Ir4Al [I4/m, tetragonal] by DFT (r2SCAN) -> V_zz at the Ir nucleus 7.41 ×10²¹ V/m², Ir-site field-gradient asymmetry parameter 0.66, magnitude of the Ir quadrupole coupling constant 146 MHz, highest NQR transition frequency for Ir 78.3 MHz
lanthanum copper oxytelluride [P4/nmm, tetragonal], on the r2SCAN structure by G₀W₀@HSE06 -> computed smallest valence-to-conduction band separation at the same k-point 2.74 eV [experiment: band gap 2.31 eV (P4/nmm, 298 K, bulk)]
MgAg3Au4 [I4/mmm, tetragonal] by DFT (r2SCAN) -> magnitude of the Au quadrupole coupling constant 82.5 MHz, highest NQR transition frequency for Au 46.8 MHz
Cu(HSeO3)2 [P21/c], at 300 K by r2SCAN+rVV10 -> κ_L,b 3.1 W/(m K), lattice thermal conductivity along [001] 1.3 W/(m K)
2H-barium nickelate [P63/mmc, hexagonal], Ba_Ni, in the growth that favours it most by r2SCAN with HSE06 band edges -> defect formation energy at the valence band maximum (q = +2) 3.53 eV, defect formation energy at the valence band maximum (q = 0) 6.35 eV, defect formation energy at the valence band maximum (q = -1) 8.29 eV, defect formation energy at the valence band maximum (q = -2) 10.89 eV
Fe6NiPt5 [Immm, orthorhombic] by r2SCAN with spin–orbit coupling -> orbital magnetic moment of nickel with spins along the b axis 0.013 Bohr magnetons, local orbital moment on Ni for spin quantisation along the a axis 0.033 Bohr magnetons
Y3IrI3 [P21/m, monoclinic], Mössbauer hyperfine parameters of 193Ir by r2SCAN+rVV10 -> quadrupole splitting (QS) at the Ir site -3.21 mm/s, V_zz at the Ir nucleus -20.4 ×10²¹ V/m², Ir-site field-gradient asymmetry parameter 0.36
SrYCuSe3 [Cmcm, orthorhombic] by DFT (r2SCAN) -> hole effective mass including the polaron correction 1.1 m₀
rutile stannic oxide, Zn_i by r2SCAN with HSE06 band edges (remark: further charges may be stable) -> transition level ε(2+/1+) measured from the VBM 2.74 eV, transition level ε(2+/1+) measured down from the CBM 0.10 eV, transition level ε(1+/0) measured from the VBM 2.81 eV, transition level ε(1+/0) measured down from the CBM 0.02 eV
KPbFeOF6 [P21/m, monoclinic] by r2SCAN+U -> average QTAIM charge of K 0.90 e, average QTAIM charge of Pb 1.65 e, average QTAIM charge of Fe 2.14 e, average QTAIM charge of O -0.01 e, average QTAIM charge of F -0.78 e
α-silver aluminum oxide, Ti_Al, in equilibrium with the phases into which the crystal would decompose by r2SCAN with HSE06 band edges (remark: further charges may be stable) -> formation energy for E_F in the middle of the band gap 0.89 eV
Pt3Ga2Sn [P21/m, monoclinic] by DFT (r2SCAN) -> luminous transmittance T_lum for a 10 nm thin film 32 %